Simulation summary

r2SCAN+rVV10 predicts that the reaction Ru(tmm)(CO)3 → Ru(tmm)(CO)2* + CO (Ru(tmm)(CO)3 = tricarbonyl(trimethylenemethane)ruthenium) on F-terminated amorphous SiO2 (4.1 F nm⁻²) (1.45 nm² periodic slab model) (remark: one patch of a glass that a learned potential made; the slab has a lower form) has a q_B(reacting O, TS) from Bader charge analysis of -1.67 e, a q_B(reacting Ru, TS) from Bader charge analysis of 0.85 e and a q_B(reacting C, TS) from Bader charge analysis of 1.14 e.